Simulation summary

According to r2SCAN, hexagonal CaZn<sub>2</sub>Al<sub>3</sub> (P6/mmm, no. 191) has a plasma frequency of 6.55 eV, a rms Fermi velocity of 8.75 ×10⁵ m/s, a resistivity times mean free path of 10.5 ×10⁻¹⁶ Ω m², a lowest plasma frequency of 6.51 eV, a highest plasma frequency of 6.63 eV and a resistivity times mean free path along best axis of 10.4 ×10⁻¹⁶ Ω m².

At the r2SCAN+rVV10 level, Sn2AsSe (R-3m) shows a plasma frequency of 6.10 eV, a rms Fermi velocity of 7.84 ×10⁵ m/s, a resistivity times mean free path of 11.6 ×10⁻¹⁶ Ω m², a lowest plasma frequency of 5.88 eV, a highest plasma frequency of 6.21 eV and a resistivity times mean free path along best axis of 11.1 ×10⁻¹⁶ Ω m².

According to r2SCAN, cubic MgWFe<sub>4</sub> (F-43m, no. 216) has a plasma frequency of 3.19 eV, a rms Fermi velocity of 3.18 ×10⁵ m/s, a resistivity times mean free path of 16.3 ×10⁻¹⁶ Ω m² and a spin polarisation of current of 16 %.

At the r2SCAN level, monoclinic Sc<sub>8</sub>Sn<sub>2</sub>Te (C2/m, no. 12) shows a plasma frequency of 1.06 eV, a rms Fermi velocity of 1.32 ×10⁵ m/s, a resistivity times mean free path of 63.0 ×10⁻¹⁶ Ω m², a lowest plasma frequency of 0.82 eV, a highest plasma frequency of 1.16 eV and a resistivity times mean free path along best axis of 51.4 ×10⁻¹⁶ Ω m².

According to r2SCAN, monoclinic Mg<sub>2</sub>Rh<sub>2</sub>In<sub>3</sub> (C2/m, no. 12) has a plasma frequency of 4.62 eV, a rms Fermi velocity of 6.78 ×10⁵ m/s, a resistivity times mean free path of 16.5 ×10⁻¹⁶ Ω m², a lowest plasma frequency of 3.51 eV, a highest plasma frequency of 5.12 eV and a resistivity times mean free path along best axis of 13.8 ×10⁻¹⁶ Ω m².

At the r2SCAN+rVV10 level, Ba3Ag2Bi4 (C2/m) shows a plasma frequency of 1.01 eV, a rms Fermi velocity of 4.02 ×10⁵ m/s, a resistivity times mean free path of 210 ×10⁻¹⁶ Ω m², a lowest plasma frequency of 0.47 eV, a highest plasma frequency of 1.22 eV and a resistivity times mean free path along best axis of 155 ×10⁻¹⁶ Ω m².

At the r2SCAN level, FePd4Zn3 (P4/mmm) shows a plasma frequency of 5.15 eV, a rms Fermi velocity of 6.12 ×10⁵ m/s, a resistivity times mean free path of 13.0 ×10⁻¹⁶ Ω m², a lowest plasma frequency of 5.11 eV, a highest plasma frequency of 5.17 eV and a resistivity times mean free path along best axis of 11.9 ×10⁻¹⁶ Ω m².

At the r2SCAN level, rhombohedral Tm<sub>2</sub>Zn<sub>17</sub> (R-3m, no. 166) shows a plasma frequency of 4.38 eV, a rms Fermi velocity of 7.44 ×10⁵ m/s, a resistivity times mean free path of 20.0 ×10⁻¹⁶ Ω m², a lowest plasma frequency of 4.32 eV, a highest plasma frequency of 4.49 eV and a resistivity times mean free path along best axis of 19.6 ×10⁻¹⁶ Ω m².

At the r2SCAN level, orthorhombic Mg<sub>2</sub>ZnGa<sub>3</sub> (Fmmm, no. 69) shows a plasma frequency of 6.93 eV, a rms Fermi velocity of 11.0 ×10⁵ m/s, a resistivity times mean free path of 12.1 ×10⁻¹⁶ Ω m², a lowest plasma frequency of 6.48 eV, a highest plasma frequency of 7.49 eV and a resistivity times mean free path along best axis of 10.9 ×10⁻¹⁶ Ω m².

At the r2SCAN level, L12 Pt<sub>3</sub>Ag (Pm-3m, no. 221) shows a plasma frequency of 6.35 eV, a rms Fermi velocity of 5.28 ×10⁵ m/s and a resistivity times mean free path of 7.19 ×10⁻¹⁶ Ω m².

According to r2SCAN, monoclinic Cr<sub>2</sub>RuRh (Cm, no. 8) has a plasma frequency of 4.99 eV, a rms Fermi velocity of 4.24 ×10⁵ m/s, a resistivity times mean free path of 9.01 ×10⁻¹⁶ Ω m², a lowest plasma frequency of 3.10 eV, a highest plasma frequency of 6.65 eV and a resistivity times mean free path along best axis of 5.35 ×10⁻¹⁶ Ω m².

At the r2SCAN level, Ta2Ru5P (Pbam) shows a plasma frequency of 2.71 eV, a rms Fermi velocity of 3.53 ×10⁵ m/s, a resistivity times mean free path of 24.6 ×10⁻¹⁶ Ω m², a lowest plasma frequency of 2.34 eV, a highest plasma frequency of 2.96 eV and a resistivity times mean free path along best axis of 21.8 ×10⁻¹⁶ Ω m².

According to r2SCAN, monoclinic HfRuGa<sub>2</sub> (P2<sub>1</sub>/m, no. 11) has a plasma frequency of 3.84 eV, a rms Fermi velocity of 4.36 ×10⁵ m/s, a resistivity times mean free path of 16.4 ×10⁻¹⁶ Ω m², a lowest plasma frequency of 2.68 eV, a highest plasma frequency of 4.55 eV and a resistivity times mean free path along best axis of 12.9 ×10⁻¹⁶ Ω m².

According to r2SCAN, HfNi2Sn2 (P4/nmm) has a plasma frequency of 3.65 eV, a rms Fermi velocity of 5.10 ×10⁵ m/s, a resistivity times mean free path of 19.5 ×10⁻¹⁶ Ω m², a lowest plasma frequency of 3.33 eV, a highest plasma frequency of 3.80 eV and a resistivity times mean free path along best axis of 17.0 ×10⁻¹⁶ Ω m².

According to r2SCAN, hexagonal SrIr<sub>3</sub>Sn<sub>2</sub> (P6/mmm, no. 191) has a plasma frequency of 4.90 eV, a rms Fermi velocity of 6.58 ×10⁵ m/s, a resistivity times mean free path of 15.4 ×10⁻¹⁶ Ω m², a lowest plasma frequency of 2.65 eV, a highest plasma frequency of 7.61 eV and a resistivity times mean free path along best axis of 7.16 ×10⁻¹⁶ Ω m².

At the r2SCAN level, orthorhombic Hf<sub>4</sub>Ni<sub>3</sub>Ir (Pmm2, no. 25) shows a plasma frequency of 3.41 eV, a rms Fermi velocity of 3.42 ×10⁵ m/s, a resistivity times mean free path of 15.6 ×10⁻¹⁶ Ω m², a lowest plasma frequency of 3.27 eV, a highest plasma frequency of 3.55 eV and a resistivity times mean free path along best axis of 15.1 ×10⁻¹⁶ Ω m².

According to r2SCAN+rVV10, monoclinic V<sub>2</sub>SeS<sub>3</sub> (C2/m, no. 12) has a plasma frequency of 1.04 eV, a rms Fermi velocity of 2.27 ×10⁵ m/s, a resistivity times mean free path of 150 ×10⁻¹⁶ Ω m², a lowest plasma frequency of 0.21 eV, a highest plasma frequency of 1.49 eV and a resistivity times mean free path along best axis of 88.7 ×10⁻¹⁶ Ω m².

According to r2SCAN, BaNiAl4 (Cmcm) has a plasma frequency of 4.30 eV, a rms Fermi velocity of 6.32 ×10⁵ m/s, a resistivity times mean free path of 18.0 ×10⁻¹⁶ Ω m², a lowest plasma frequency of 2.86 eV, a highest plasma frequency of 5.62 eV and a resistivity times mean free path along best axis of 10.8 ×10⁻¹⁶ Ω m².

At the r2SCAN level, PaRuAsH (P4/nmm) shows a plasma frequency of 3.33 eV, a rms Fermi velocity of 3.13 ×10⁵ m/s, a resistivity times mean free path of 14.9 ×10⁻¹⁶ Ω m², a lowest plasma frequency of 2.85 eV, a highest plasma frequency of 3.54 eV and a resistivity times mean free path along best axis of 13.2 ×10⁻¹⁶ Ω m².

According to r2SCAN, tetragonal GdCo<sub>2</sub>Si<sub>2</sub> (I4/mmm, no. 139) has a plasma frequency of 3.15 eV, a rms Fermi velocity of 3.60 ×10⁵ m/s, a resistivity times mean free path of 20.1 ×10⁻¹⁶ Ω m², a lowest plasma frequency of 3.10 eV, a highest plasma frequency of 3.17 eV and a resistivity times mean free path along best axis of 19.2 ×10⁻¹⁶ Ω m².

According to r2SCAN, tetragonal Pt<sub>12</sub>InSn<sub>3</sub> (P4/mmm, no. 123) has a plasma frequency of 2.24 eV, a rms Fermi velocity of 2.85 ×10⁵ m/s, a resistivity times mean free path of 30.1 ×10⁻¹⁶ Ω m², a lowest plasma frequency of 1.99 eV, a highest plasma frequency of 2.35 eV and a resistivity times mean free path along best axis of 27.6 ×10⁻¹⁶ Ω m².

According to r2SCAN, orthorhombic Ti<sub>3</sub>Nb<sub>2</sub>Ge<sub>4</sub> (Pnma, no. 62) has a plasma frequency of 1.57 eV, a rms Fermi velocity of 2.31 ×10⁵ m/s, a resistivity times mean free path of 49.8 ×10⁻¹⁶ Ω m², a lowest plasma frequency of 1.52 eV, a highest plasma frequency of 1.63 eV and a resistivity times mean free path along best axis of 45.6 ×10⁻¹⁶ Ω m².

At the r2SCAN level, orthorhombic Ba<sub>2</sub>Mg<sub>5</sub>Sn<sub>3</sub> (Ibam, no. 72) shows a plasma frequency of 2.20 eV, a rms Fermi velocity of 4.57 ×10⁵ m/s, a resistivity times mean free path of 51.3 ×10⁻¹⁶ Ω m², a lowest plasma frequency of 1.53 eV, a highest plasma frequency of 2.88 eV and a resistivity times mean free path along best axis of 34.9 ×10⁻¹⁶ Ω m².

At the r2SCAN level, orthorhombic IrGaGe<sub>2</sub> (Cmcm, no. 63) shows a plasma frequency of 3.21 eV, a rms Fermi velocity of 5.86 ×10⁵ m/s, a resistivity times mean free path of 32.6 ×10⁻¹⁶ Ω m², a lowest plasma frequency of 1.78 eV, a highest plasma frequency of 3.98 eV and a resistivity times mean free path along best axis of 24.5 ×10⁻¹⁶ Ω m².

According to r2SCAN, tetragonal Ni<sub>2</sub>Rh<sub>4</sub>IrPt (P4/mmm, no. 123) has a plasma frequency of 5.38 eV, a rms Fermi velocity of 3.46 ×10⁵ m/s, a resistivity times mean free path of 6.93 ×10⁻¹⁶ Ω m², a lowest plasma frequency of 4.31 eV, a highest plasma frequency of 5.84 eV and a resistivity times mean free path along best axis of 6.06 ×10⁻¹⁶ Ω m².

According to r2SCAN, Nd5Tl3 (I4/mcm) has a plasma frequency of 1.95 eV, a rms Fermi velocity of 2.68 ×10⁵ m/s, a resistivity times mean free path of 39.7 ×10⁻¹⁶ Ω m², a lowest plasma frequency of 1.38 eV, a highest plasma frequency of 2.75 eV and a resistivity times mean free path along best axis of 23.6 ×10⁻¹⁶ Ω m².

At the r2SCAN level, epsilon-Fe<sub>3</sub>C shows a plasma frequency of 3.70 eV, a rms Fermi velocity of 3.14 ×10⁵ m/s, a resistivity times mean free path of 13.8 ×10⁻¹⁶ Ω m², a lowest plasma frequency of 3.46 eV, a highest plasma frequency of 4.14 eV and a resistivity times mean free path along best axis of 11.5 ×10⁻¹⁶ Ω m².

At the r2SCAN level, tetragonal Ti<sub>3</sub>IrO (I4/mcm, no. 140) shows a plasma frequency of 2.86 eV, a rms Fermi velocity of 2.85 ×10⁵ m/s, a resistivity times mean free path of 18.9 ×10⁻¹⁶ Ω m², a lowest plasma frequency of 2.44 eV, a highest plasma frequency of 3.55 eV and a resistivity times mean free path along best axis of 12.5 ×10⁻¹⁶ Ω m².

According to r2SCAN, monoclinic EuSn(PO<sub>4</sub>)<sub>2</sub> (C2/m, no. 12) has a plasma frequency of 0.45 eV, a rms Fermi velocity of 1.21 ×10⁵ m/s, a resistivity times mean free path of 539 ×10⁻¹⁶ Ω m², a lowest plasma frequency of 0.40 eV, a highest plasma frequency of 0.52 eV and a resistivity times mean free path along best axis of 422 ×10⁻¹⁶ Ω m².

At the r2SCAN level, orthorhombic Sc<sub>2</sub>Ru<sub>5</sub>B<sub>4</sub> (Pbam, no. 55) shows a plasma frequency of 2.20 eV, a rms Fermi velocity of 2.94 ×10⁵ m/s, a resistivity times mean free path of 32.3 ×10⁻¹⁶ Ω m², a lowest plasma frequency of 1.38 eV, a highest plasma frequency of 2.80 eV and a resistivity times mean free path along best axis of 22.3 ×10⁻¹⁶ Ω m².

According to r2SCAN, rhombohedral Pt<sub>3</sub>AuAs<sub>8</sub> (R-3, no. 148) has a plasma frequency of 2.96 eV, a rms Fermi velocity of 4.28 ×10⁵ m/s, a resistivity times mean free path of 26.7 ×10⁻¹⁶ Ω m², a lowest plasma frequency of 2.79 eV, a highest plasma frequency of 3.28 eV and a resistivity times mean free path along best axis of 22.2 ×10⁻¹⁶ Ω m².

According to r2SCAN, Hf2Ta4Ga3C3 (C2/c) has a plasma frequency of 3.26 eV, a rms Fermi velocity of 4.75 ×10⁵ m/s, a resistivity times mean free path of 23.7 ×10⁻¹⁶ Ω m², a lowest plasma frequency of 2.44 eV, a highest plasma frequency of 3.67 eV and a resistivity times mean free path along best axis of 19.5 ×10⁻¹⁶ Ω m².